Relaxed structures from a DFT study of N on O's site near the interface of amorphous Al2O3 on amorphous InGaZn4O7

They can include metastable forms and reference structures, such as a clean host or a free molecule. Learned potentials proposed many of the starting structures, and made any amorphous part.

A periodic cell (Al104Ga22In22NO309Zn88, charge +3, net moment 2 μB), relaxed in HSE06:
546
Lattice="11 11 0 -11 11 0 0 0 25.5228" pbc="T T T"
Zn 3.572 4.371 0.028
O 2.199 11.314 0.022
Al -7.375 12.355 0.019
Al 3.636 12.348 0.052
O -5.488 14.864 0.143
Zn 3.573 15.381 0.058
Zn 0.566 1.369 0.167
Zn 2.345 6.901 0.238
O -2.405 7.811 0.191
Zn 0.57 12.329 0.189
O 5.515 14.879 0.19
O -2.435 18.762 0.182
Al -0.284 4.611 0.319
Zn -5.893 8.671 0.33
Al -0.294 15.584 0.33
Zn 2.277 17.97 0.332
Zn -0.439 7.926 0.434
Zn 5.105 8.636 0.379
Ga -4.336 11.529 0.446
Zn -0.469 18.91 0.406
Ga 6.656 11.507 0.517
O 7.01 9.734 0.589
O -3.985 9.76 0.556
In -3.411 16.841 0.64
In -3.398 5.872 0.677
O 3.206 8.805 0.751
O -7.782 8.853 0.755
O 3.032 5.611 1.429
O -4.977 7.247 1.417
O 6.027 7.193 1.439
Zn -2.373 13.322 1.392
Zn 8.617 13.35 1.4
O 3.007 16.623 1.431
O -7.074 12.893 1.679
O 3.968 12.88 1.707
O -0.562 1.599 1.813
O -0.565 12.573 1.832
O -3.248 15.003 2.043
O -3.23 4.017 2.087
O -0.093 4.507 2.102
O 0.834 7.624 2.118
In -3.256 8.497 2.111
In 7.739 8.457 2.127
O -4.137 12.382 2.062
O 6.878 12.386 2.121
O -0.139 15.485 2.123
O 0.869 18.619 2.093
In -5.304 14.213 2.217
In 5.721 14.223 2.282
Zn -6.519 6.54 2.364
Zn 4.477 6.528 2.405
Zn 1.383 5.746 2.547
O -2.34 6.632 2.577
Zn -8.621 8.909 2.579
Zn 2.342 8.893 2.563
Zn 1.364 16.723 2.553
O -2.295 17.614 2.571
Zn -0.295 10.919 2.798
Zn 10.648 10.931 2.754
O -1.491 9.399 2.985
O -9.355 10.7 3.009
O 1.682 10.691 3.05
Ga -7.969 11.984 3.023
Ga 3.057 11.976 3.043
O -1.484 20.373 2.979
Zn 0.333 2.845 3.145
Zn 0.341 13.807 3.16
O 4.879 15.911 3.339
O 4.877 4.887 3.379
Zn -0.543 7.707 3.536
Zn -0.53 18.688 3.509
O -7.217 7.908 3.627
O 3.782 7.936 3.61
In -2.061 15.83 3.616
In -2.096 4.874 3.674
O -4.063 9.578 3.687
O 6.946 9.565 3.678
Zn -4.731 11.547 3.725
O -6.646 10.971 3.788
O 4.416 11.031 3.838
O 2.18 13.459 3.805
O 2.167 2.443 3.858
Zn 6.328 11.666 3.86
O -5.569 13.459 4.259
Zn 5.212 9.03 4.415
O 5.509 13.564 4.394
O 1.924 16.469 4.442
O 1.985 5.477 4.457
Zn -5.745 8.912 4.487
Ga -2.352 10.047 4.626
Ga 8.634 9.994 4.631
In 3.432 14.889 4.639
O -0.781 3.464 4.691
In 3.449 3.878 4.675
O -0.809 14.389 4.706
O -0.725 11.18 4.806
O 10.255 11.191 4.776
Zn -5.288 5.783 4.882
O 0.918 8.406 4.867
Zn -5.218 16.716 4.891
O 0.917 19.394 4.857
Zn -9.956 10.349 5.007
O -1.078 6.368 5.066
Zn 2.604 7.35 5.074
Zn 1.067 10.357 5.122
O -1.093 17.315 5.057
Zn 2.599 18.296 5.077
O -3.458 5.082 5.306
O -3.354 11.505 5.334
O -3.435 15.915 5.253
O 7.646 11.405 5.395
O 6.4 7.339 5.62
In 0.379 4.909 5.73
O -4.703 7.41 5.683
Zn -6.761 11.517 5.653
Zn 4.259 11.56 5.705
In 0.362 15.855 5.745
O -2.113 8.686 5.856
Zn -1.564 12.618 5.915
Zn 9.332 12.56 5.916
In -4.507 14.073 5.925
Ga -2.829 17.853 5.947
O -2.064 19.659 5.876
Ga -2.912 6.903 5.988
O -8.633 11.266 6.128
O 4.589 15.697 6.127
O 4.97 9.741 6.215
O -6.034 9.763 6.219
O 2.409 11.27 6.185
In 6.393 14.301 6.207
O -6.203 15.464 6.188
In -0.258 8.027 6.595
In -0.209 19 6.603
Zn 1.358 1.74 6.676
O 1.824 3.619 6.672
O 1.758 14.593 6.678
O 3.286 7.663 6.85
Zn -4.413 10.768 6.822
Zn 6.554 10.786 6.916
O 3.225 18.704 6.859
O -5.626 12.489 6.991
O 5.367 12.48 7.038
Zn 1.465 12.676 6.995
O 8.152 13.536 7.13
O -2.894 13.585 7.149
Zn 5.364 8.096 7.231
Zn -5.713 8.15 7.344
Zn -8.211 9.61 7.311
O 0.511 6.215 7.418
Zn 2.886 9.594 7.377
O 0.543 17.193 7.416
O -0.329 1.538 7.517
O 0.847 9.451 7.528
O -0.363 12.48 7.589
O 0.802 20.427 7.625
O -2.38 6.932 7.821
O -2.304 17.854 7.779
Zn 4.656 5.034 8.028
Zn 4.632 16.216 8.037
Zn 2.284 6.807 8.23
O 6.195 15.119 8.22
Zn 2.296 17.81 8.277
O -4.296 9.647 8.379
O 6.659 9.553 8.409
Zn -1.343 2.924 8.515
Ga 1.924 3.804 8.54
O 5.599 6.665 8.546
Zn -6.818 12.206 8.513
Ga 1.923 14.838 8.528
Zn -0.034 21.895 8.536
Zn 0.099 10.826 8.617
Zn 4.209 12.216 8.576
Zn -1.286 13.876 8.6
Zn -4.037 13.283 8.677
O -5.551 6.864 8.796
Zn 6.964 13.431 8.787
Zn -0.861 5.789 8.896
O -7.216 10.324 8.872
O 2.506 13.117 8.89
Zn -0.822 16.752 8.919
Zn -3.821 5.687 8.992
O 3.823 10.329 8.95
Zn -3.764 16.643 9.013
O 3.041 5.124 9.148
In 8.283 8.51 9.1
O -8.334 13.228 9.102
O -5.14 14.911 9.104
In -2.801 8.528 9.245
O 3.044 16.11 9.162
O 0.315 4.014 9.359
O -2.277 4.518 9.377
O 0.302 15.012 9.367
O -2.311 15.46 9.371
O -1.475 10.105 9.6
O 9.414 10.164 9.607
O 2.372 7.707 9.879
O -5.343 12.375 9.915
O 5.673 12.45 9.912
Zn -5.347 10.306 9.954
O 8.543 13.063 10.05
O 2.454 18.649 9.967
Zn 5.643 10.238 10.074
O -2.462 13.039 10.106
O -9.967 11.044 10.167
O -0.527 18.132 10.241
O -0.585 7.125 10.28
O 1.117 10.957 10.307
Zn 5.496 7.26 10.412
O -3.491 18.128 10.449
In -8.39 9.652 10.481
O -3.57 7.106 10.555
In 2.821 9.598 10.689
Ga -2.475 11.311 10.655
Ga -5.633 14.053 10.701
Zn -5.586 7.41 10.751
Ga 8.5 11.393 10.794
Ga 1.06 7.268 11.047
In -8.944 12.678 11.026
In 2.186 12.668 10.962
Ga -2.586 3.682 11.103
Ga 1.089 18.206 11.106
Zn 3.387 5.197 11.231
O 4.736 8.807 11.246
O -3.728 10.108 11.152
Ga -2.569 14.699 11.15
Zn 0.334 4.45 11.294
Zn -0.273 9.859 11.338
O 7.11 10.413 11.348
Zn 0.336 15.343 11.348
Zn 3.426 16.12 11.323
Zn -0.335 20.91 11.262
O -6.344 9.175 11.37
Ga 5.403 13.509 11.37
O 6.598 14.937 11.358
O 3.693 14.188 11.511
O -7.161 14.248 11.729
O -4.299 14.78 11.748
Zn -1.992 17.961 11.704
Zn -2.035 6.93 11.757
O 3.518 11.299 11.786
O -1.426 15.998 11.845
O -1.432 4.938 11.886
O 1.657 5.78 12.045
O 4.954 6.088 11.989
O 1.2 8.799 12.045
O -7.926 11.209 11.996
O 0.654 13.56 12.028
O 1.122 19.831 11.954
O 0.682 2.732 12.136
O 9.763 11.393 12.121
O 1.595 16.674 12.066
O -6.134 6.145 12.174
O -1.44 11.241 12.199
O -1.676 19.677 12.564
O -1.51 8.596 12.653
Al -6.69 10.268 12.691
O -2.545 2.591 12.844
Zn -4.449 5.338 12.756
O -5.322 11.555 12.785
Zn 4.741 7.852 12.987
Zn 7.67 9.566 13.002
Zn -2.995 9.757 12.974
Ga -0.735 12.735 12.954
O -2.249 13.785 13.016
Zn -4.552 16.325 12.969
Ga -0.827 1.908 13.067
O 5.633 12.681 13.115
Al 4.149 11.54 13.386
N -5.172 12.517 13.526
Zn -0.04 19.682 13.594
O -2.97 6.271 13.659
Zn 0.076 8.543 13.734
Zn -1.317 5.308 13.836
Zn -6.685 14.325 13.762
Zn -1.322 16.239 13.815
O -3.01 17.159 13.78
O 3.014 7.539 13.884
Al 2.022 6.087 14.022
Zn 4.343 14.247 13.999
O 2.704 18.316 14.008
Zn 1.345 2.924 14.147
O 2.628 4.398 14.139
Zn -6.447 6.807 14.075
Ga 7.128 13.449 14.096
Al 1.629 16.824 14.077
O 6.315 8.241 14.174
O 3.195 12.674 14.227
Ga -3.591 13.61 14.221
Zn 1.579 13.708 14.226
O 0.041 17.841 14.193
O 0.364 1.237 14.282
O 0.273 6.628 14.32
O -4.906 8.035 14.332
O -6.885 9.757 14.348
O 4.255 9.996 14.292
O 6.239 15.109 14.341
O 2.918 15.527 14.268
O -0.592 3.68 14.441
O 0.149 12.332 14.435
O 0.227 15.271 14.367
O -3.774 10.358 14.645
O 7.155 10.598 14.588
O -4.801 14.939 14.581
O 1.252 9.698 14.783
O 1.172 20.618 14.817
Al 2.862 8.978 14.906
Al -3.44 7.299 15.047
Al -8.296 8.777 14.953
Al -3.448 18.283 15.104
Al -5.303 9.591 15.277
Al 5.765 9.709 15.286
Al -10.659 11.018 15.495
O -7.183 13.619 15.525
Al 0.385 11.048 15.553
O -2.811 12.757 15.672
O 7.747 12.885 15.748
O -2.003 7.877 15.879
O 9.666 10.485 15.87
O -1.938 18.896 15.901
O 1.979 5.963 16.016
O -1.231 10.4 15.969
Al -2.879 11.024 15.987
Al 8.053 11.183 15.95
O 1.455 16.826 16.031
O 4.445 16.807 15.967
Al -0.102 17.953 15.979
Al 2.918 4.2 16.07
O 4.425 5.269 16.101
Al 0.327 6.613 16.144
Al 3.171 15.416 16.141
Al 6.003 15.726 16.09
Al -0.394 3.744 16.165
O 1.81 14.237 16.245
O 4.709 14.278 16.185
Al 0.321 15.336 16.178
O 1.321 3.237 16.255
Al -4.946 15.575 16.34
O -4.027 6.293 16.366
O -4.131 17.259 16.376
O 3.249 8.527 16.523
O -5.707 11.123 16.485
O -0.898 5.42 16.622
O -7.887 8.298 16.6
O 5.368 11.122 16.571
O -1.002 16.587 16.57
O 6.437 8.843 16.713
O -4.726 8.855 16.777
Al -6.446 12.713 16.837
O -3.277 15.013 16.913
O -3.57 4.095 17.028
O 0.417 8.146 17.038
Al -1.176 8.931 16.959
O -10.199 11.502 17.035
O 0.943 11.576 17.045
Al -1.289 20.113 17.004
Al 4.891 12.762 17.119
Al -2.264 13.608 17.147
O -0.596 14.168 17.14
O 0.298 19.306 17.084
O -1.207 2.771 17.291
Al 3.493 6.191 17.431
Al 1.477 1.965 17.537
Al -2.528 5.43 17.541
Al 1.688 13.018 17.512
Al 3.593 17.572 17.482
Al 7.951 13.469 17.572
Al -2.425 16.41 17.585
O -3.286 10.948 17.713
O 7.761 11.027 17.722
O -5.445 13.963 17.666
Al 2.042 8.617 17.787
O 2.979 4.509 17.906
Al 6.397 7.414 17.857
Al -4.529 7.518 17.928
O -7.853 12.486 17.891
O 3.348 12.501 17.931
O 3.188 15.819 17.903
Al 1.878 19.635 17.884
Al 6.112 10.214 18.001
Al -4.95 10.271 17.957
O 6.184 13.3 18.235
O 5.007 6.448 18.412
O -5.925 6.6 18.498
O 2.463 7.118 18.562
O -1.454 9.401 18.645
O -3.189 6.65 18.674
O -1.855 12.848 18.706
O -3.242 17.567 18.653
O 2.44 18.199 18.667
O -1.529 20.467 18.714
O -8.762 10.038 18.835
O 2.259 9.999 18.818
O 1.285 13.976 18.94
O 0.994 2.885 18.952
O -1.837 4.59 19.079
O 5.945 8.769 19.07
O -5.009 8.899 19.145
Al -1.971 11.124 19.147
Al -0.571 14.168 19.071
O -1.76 15.562 19.103
Al -0.865 3.075 19.161
O -5.88 11.279 19.211
Al 3.366 11.305 19.233
Al -7.674 11.371 19.234
O 8.733 12.91 19.188
O 5.125 11.095 19.343
Al 8.953 11.159 19.303
Al -5.448 14.155 19.439
Al 2.4 4.08 19.493
Al 2.612 15.23 19.474
Al 5.793 14.093 19.744
O 1.119 5.284 20.038
O -4.587 15.644 19.978
O -4.511 4.692 20.068
Al -5.761 5.93 20.134
Al 5.196 5.911 20.098
O 0.772 8.386 20.127
Al -0.955 8.47 20.054
O -7.166 14.062 20.095
O 4.005 14.143 20.101
O 1.187 16.287 20.066
O 0.744 19.425 20.123
Al -0.987 19.495 20.075
Al -2.769 5.62 20.186
O -0.283 11.232 20.242
Al -2.793 16.579 20.172
Al 2.054 6.927 20.299
O 10.681 11.283 20.28
Al 1.216 10.119 20.394
Al -9.813 10.159 20.429
Al 2.047 17.964 20.363
O -1.548 6.938 20.507
O -3.167 10.941 20.48
O -1.631 17.975 20.48
O 3.567 5.577 20.632
Al 5.046 8.634 20.589
Al -5.945 8.651 20.612
O 7.753 10.778 20.58
O 3.605 16.592 20.654
O -8.541 11.422 20.775
Al -4.846 11.4 20.763
O 2.478 11.397 20.767
Al 6.112 11.339 20.896
O -5.066 13.134 20.894
O -0.376 14.014 20.893
O -0.509 3.076 20.995
O -7.669 8.342 21.002
O 3.318 8.326 20.955
O 5.862 7.142 21.193
O -5.122 7.178 21.226
O 5.926 13.065 21.167
Al 0.518 4.439 21.439
Al 0.637 15.353 21.428
O -1.519 9.183 21.592
O -5.675 10.064 21.589
Al -0.189 12.412 21.636
Al -0.251 1.46 21.686
O 5.31 9.968 21.68
O -1.463 20.183 21.654
Al -6.617 13.627 21.768
Al 4.275 13.65 21.852
O 2.112 3.831 22.045
O -2.661 5.572 22.041
O -2.629 16.535 22.025
O 1.825 6.638 22.118
O 2.243 14.76 22.063
O 1.854 17.632 22.149
Al -1.955 7.318 22.194
Al -2.552 10.547 22.156
Al 8.419 10.483 22.245
Al -1.965 18.291 22.194
O 0.953 10.083 22.34
O -10.028 10.071 22.352
Al 3.269 5.333 22.487
O 9.245 12.125 22.54
O -1.709 12.168 22.494
Al 3.313 16.34 22.534
Al -8.617 11.339 22.556
Al 2.379 11.317 22.557
Al 2.972 8.07 22.72
O -6.977 12.169 22.701
Al -8.003 8.082 22.761
O 3.981 12.152 22.759
O -6.267 15.072 22.777
O 4.741 15.094 22.834
O 1.096 1.62 22.921
O -4.133 11.396 22.909
O 1.108 12.617 22.921
O -0.193 15.799 22.947
O -0.255 4.899 22.975
O 7.64 7.92 23.016
O 6.847 11.323 23.004
Al -4.999 7.222 23.112
Al 5.975 7.216 23.088
O -3.339 7.912 23.053
O -6.769 6.84 23.187
O 4.207 6.834 23.152
O -0.56 7.547 23.282
Al -5.903 10.62 23.326
Al -2.022 15.579 23.337
O -0.554 18.484 23.277
Al -2.066 4.622 23.364
Al -0.369 9.346 23.374
Al 5.079 10.567 23.396
O -3.43 14.386 23.391
O 7.565 14.391 23.429
Al -0.368 20.306 23.36
O -7.72 9.881 23.472
O 3.264 9.857 23.477
Al -3.046 12.677 23.524
Al 0.802 6.392 23.634
Al 7.906 12.667 23.554
Al 1.662 3.272 23.743
Al 0.831 17.353 23.652
O -2.03 9.993 23.842
Al 1.671 14.257 23.776
O 8.974 9.935 23.899
O -5.223 8.92 24.047
Al -4.953 15.213 23.981
Al 6.052 15.221 24.036
O 2.307 5.117 24.099
O 5.769 8.864 24.101
O 2.294 16.096 24.101
O 1.929 7.894 24.185
O -4.474 16.875 24.221
O 1.948 18.887 24.211
O -4.455 5.884 24.256
Al -3.263 8.921 24.541
Al 7.705 8.887 24.556
O -7.974 13.73 24.723
O 3.032 13.73 24.768
Al -8.873 9.591 24.989
Al 2.132 9.578 24.995
O -5.932 11.454 25.039
O 0.402 3.188 25.062
O -1.914 4.768 25.148
O 0.309 9.578 25.079
O 5.06 11.411 25.094
O 0.41 14.159 25.097
O -1.906 15.743 25.117
O 0.308 20.545 25.072
O -2.94 12.481 25.246
O 8.021 12.48 25.281
O 0.378 6.179 25.415
O 0.363 17.153 25.422
O -8.819 11.331 25.509
